Computed values

At the r2SCAN+rVV10 level, the reaction Zr(hfac)2* + F* + Hhfac(g) → Zr(hfac)3* + HF(g) at a top Zr atom (originally bonded to 6 F; already out on the surface, 6.4 Å from its lattice site) on fluorinated monoclinic ZrO2(-111) surface at a F coverage of 18.0 nm⁻² (1.33 nm² cell of a rebuilt version of the surface) (remark: not checked against measurements; crowded by its periodic images; the surface has many rebuilt forms, and lower ones may exist; the surface is metastable, as it has a lower form) shows a reaction energy of the ligand's uptake of 0.08 eV. At the RPBE level, pentamolybdenum trisilicide [I4/mcm, no. 140] (W5Si3-type phase, under pure shear stress on (110) along [001]) (remark: the same calculation in r2SCAN missed its lab check) shows an ideal shear strength (first peak of the true stress) of 15.6 GPa. At the PBEsol ΔSCF on r2SCAN geometries level, the Re_Al defect in w-aluminum nitride (charge +4, atom: N with 1 Re at 1.83 Å and 3 Al at 2.07 to 2.08 Å, 1.8 Å from the defect) (remark: such values missed their lab check; less sure, as charge may have moved towards the hole) shows a core-level N 1s binding-energy shift (relative to the perfect crystal) of 3.74 eV. According to PBE0-D3(BJ) on r2SCAN+rVV10 geometries, the reaction Sn-O + HBr → Sn-Br + H-O of one molecule with one Sn-O bond in SnO2 in non-crystalline form (avg. over 3 typical bond sites) (remark: the same calculation in r2SCAN+rVV10 missed its lab check on reaction energies; a learned potential made the glass; the search is unsure in glasses with a metal; many such bonds gave no path; at some sites it includes a lasting rearrangement of the glass) has a reaction energy (from the free gas and the empty glass, negative if favourable) of 1.88 eV.